At the DFT-r2SCAN level, a sheet of SnSSe (+1.5% uniaxial strain in its plane, at right angles to a shortest lattice vector, other dimensions held) (remark: doubtful) shows an E_vac − E_CBM of 5.5 eV.
At the DFT-HSE06 level, a 2D slab of HfSe2 (hafnium diselenide) shows an E_vac − E_CBM of 4.8 eV.
According to DFT-PBE, a 2D slab of Pt1 Se8 Sn2 Zr1 (+1.5% biaxial strain in its plane) has an E_vac − E_CBM of 5.6 eV.
According to DFT-PBE, a 2D slab of Ga1 In1 S2 has an E_vac − E_CBM of 4.4 eV.
According to HSE03, a sheet of GeSSe (remark: doubtful: the step to a band edge, which was taken from another method's bands, may not hold here) has an E_vac − E_CBM of 5.7 eV.
According to WC, a 2D slab of Pb1 S2 Sn1 (+0.75% biaxial strain in its plane) (remark: doubtful) has an E_vac − E_CBM of 3.5 eV.
According to rVV10, a sheet of Ge2MoCrTe6 (+0.5% uniaxial strain in its plane, at right angles to a shortest lattice vector) has an E_vac − E_CBM of 4.9 eV.
At the DFT-r2SCAN level, a sheet of H2FeO2 (+0.5% biaxial strain in its plane) shows an E_vac − E_CBM of 1.1 eV.
According to DFT-PBEsol, a sheet of PbTiCl3I3 (-1.6% biaxial strain in its plane) has an E_vac − E_CBM of 5.1 eV.
At the HSE06@PBE level, a 2D slab of Sb2 Se2 Te1 shows an E_vac − E_CBM of 4.5 eV.
At the DFT-PBE level, a 2D slab of Ba1 F8 Pb1 Sn2 shows an E_vac − E_CBM of 1.7 eV.
At the PBEsol0 level, a 2D slab of SnS2 (tin(IV) sulfide) (+4% uniaxial strain along a shortest lattice vector, other dimensions held) shows an E_vac − E_CBM of 5.0 eV.
At the HSE06@PBE level, a 2D slab of WSe2 (tungsten diselenide) (on the lattice of WS2) shows an E_vac − E_CBM of 3.2 eV.
According to HSE06@PBE, a sheet of GeSb2Se2Te2 (+2% uniaxial strain in its plane, at right angles to a shortest lattice vector, other dimensions held) (remark: doubtful) has an E_vac − E_CBM of 4.0 eV.
According to SCAN, a 2D slab of Ga1 In1 Se2 (remark: doubtful) has an E_vac − E_CBM of 4.4 eV.
At the PBE0@PBE level, a sheet of WMoSe4 shows an E_vac − E_CBM of 3.0 eV.
At the revPBE+D3(BJ) level, a 2D slab of Ca1 H2 O2 (+0.75% biaxial strain in its plane) shows an E_vac − E_CBM of 1.1 eV.
At the PBEsol+D3 level, a 2D slab of Bi4 Se1 Te5 (remark: doubtful) shows an E_vac − E_CBM of 4.7 eV.
According to HSEsol, a 2D slab of S1 Se1 W1 (remark: doubtful) has an E_vac − E_CBM of 3.9 eV.
At the DFT-PBEsol level, a sheet of SnO shows an E_vac − E_CBM of 3.0 eV.
At the revPBE level, a sheet of SnSe (-2% biaxial strain in its plane) (remark: doubtful: the cell's symmetry or starting geometry may have kept it from a lower structure) shows an E_vac − E_CBM of 3.5 eV.
According to DFT-PBE, a 2D slab of Ga1 In3 S1 Se3 (+1.2% biaxial strain in its plane) has an E_vac − E_CBM of 4.3 eV.
At the DFT-PBE level, a 2D slab of Bi1 Sb1 Te3 shows an E_vac − E_CBM of 4.4 eV.
At the DFT-PBE level, a sheet of HfSnS4 shows an E_vac − E_CBM of 6.2 eV.
At the DFT (LDA) level, a sheet of BiSb3S6 (+2% uniaxial strain in its plane, at right angles to a shortest lattice vector) (remark: doubtful) shows an E_vac − E_CBM of 4.2 eV.
According to DFT-r2SCAN, a 2D slab of Hf2 S2 Se1 Te1 has an E_vac − E_CBM of 4.9 eV.
According to DFT-r2SCAN, a 2D slab of Mo3 O12 W1 (-2% biaxial strain in its plane) (remark: doubtful) has an E_vac − E_CBM of 7.4 eV.
According to DFT-PBE, a 2D slab of Sc2Te3 (scandium(III) telluride) (-2% uniaxial strain along a shortest lattice vector) has an E_vac − E_CBM of 4.7 eV.
According to HSE06@PBE, a sheet of GeBi2Te4 (remark: doubtful) has an E_vac − E_CBM of 4.1 eV.
According to MS2, a 2D slab of B1 Ge1 Te1 has an E_vac − E_CBM of 3.5 eV.
According to DFT-r2SCAN, a sheet of ZrPtS2Se2 (+3.2% biaxial strain in its plane) (remark: doubtful) has an E_vac − E_CBM of 5.4 eV.
At the PBEsol+D3 level, a 2D slab of BN (boron nitride) shows an E_vac − E_CBM of 1.3 eV.